Simulation summary

Q: What does r2SCAN+U+rVV10 give for cobaltic oxide in No. 12?
A: The exfoliation energy is 29.0 meV/Å².

Q: What does HSE06 give for Zn2Be3Ge2Si3N10 in No. 26?
A: The calculated direct band gap is 4.53 eV.